Computed values

formula	space group	system	theory	remark	E_f [eV]
MgCrPd6	P4/mmm	neutral Pd vacancy (next to 4 Cr and 8 Pd), 32-atom cell, from the pure elements	DFT-r2SCAN	-	1.43
LiBa3Ru2O9	P-3m1	neutral Li interstitial, 30-atom cell, from the pure elements	DFT-PBEsol	-	-1.11
CrGe2F6	#2	point defect V_{Cr}⁰, 36-atom cell, from the pure elements	DFT (LDA)	doubtful: it includes the strain energy of another functional's geometry	-0.95
MgHf3N4	#221	point defect V_{N}⁰ (next to 4 Hf and 2 Mg), 32-atom cell, from the pure elements	OFR2	-	4.44
Co4NiCu3	R-3m	neutral Cu vacancy, 32-atom cell, from the pure elements	DFT-PBEsol	-	1.47
TiNbAlN	#187	point defect V_{Al}⁰ (next to 6 Al and 6 Nb), 32-atom cell, from the pure elements	DFT-HSE06	doubtful: it includes the strain energy of another functional's geometry	3.17
Nb5Fe4Si4	#87	point defect Fe_{Si}⁰, 26-atom cell, from the pure elements	TM	doubtful: it includes the strain energy of another functional's geometry	3.62
La2Rh4Ga3Al	P-4m2	neutral Al-on-Rh antisite (site 1 of 3), 30-atom cell, from the pure elements	DFT-PBEsol	-	1.09